## orthorhombic Au5Ta (space group Amm2, #38)
HSE06 results
calculated energy band gap: 0.00 eV

## tetragonal CrMgSr2O6 (space group I4/m, #87)
r2SCAN results
calculated energy band gap: 0.48 eV

## orthorhombic Pb3SeTe2 (space group Immm, #71)
HSE06 results
calculated energy band gap: 0.95 eV

## Ca2RhCuGa (space group Imm2)
GAM results
calculated energy band gap: 0.00 eV